| Formula | Symmetry | Case | Functional | Remark | Result |
|---|---|---|---|---|---|
| wurtzite zinc(II) oxide | P63mc, #186 | Zn-site Tc, charge-state-specific ground-state geometry | hybrid DFT (HSE06) | not checked against measurements | lowest principal value of the elastic dipole (positive if it expands the crystal) (charge +1, Fermi level at the valence band top) 4.3 eV; middle principal value of the elastic dipole (positive if it expands the crystal) (charge +1, Fermi level at the valence band top) 10.5 eV; highest principal value of the elastic dipole (positive if it expands the crystal) (charge +1, Fermi level at the valence band top) 13.7 eV |
| ZrSiO4 | I41/amd | Cl in an interstitial position (Cl(i)), in the lowest form on its migration path | DFT (r2SCAN) | a rival form or path lies close; not checked against measurements | lowest principal value of the elastic dipole (positive if it expands the crystal) (charge +1, Fermi level at the valence band top) 6.7 eV; middle principal value of the elastic dipole (positive if it expands the crystal) (charge +1, Fermi level at the valence band top) 18.8 eV; highest principal value of the elastic dipole (positive if it expands the crystal) (charge +1, Fermi level at the valence band top) 22.3 eV |
| low quartz (SiO2) | - | Zr on the Si site next to F in an interstitial position (Zr(Si)–F(i)), in its lowest form at each charge | DFT (r2SCAN) | not checked against measurements | lowest principal value of the elastic dipole (positive if it expands the crystal) (charge -1, Fermi level at the valence band top) 5.1 eV; middle principal value of the elastic dipole (positive if it expands the crystal) (charge -1, Fermi level at the valence band top) 8.4 eV; highest principal value of the elastic dipole (positive if it expands the crystal) (charge -1, Fermi level at the valence band top) 16.7 eV |
| wurtzite GaN | P63mc | As on N's site next to Li on Ga's site, in its lowest form at each charge | hybrid DFT (HSE06) | not checked against measurements | lowest principal value of the elastic dipole (positive if it expands the crystal) (charge -2, Fermi level at the valence band top) 19.2 eV; middle principal value of the elastic dipole (positive if it expands the crystal) (charge -2, Fermi level at the valence band top) 19.2 eV; highest principal value of the elastic dipole (positive if it expands the crystal) (charge -2, Fermi level at the valence band top) 21.3 eV |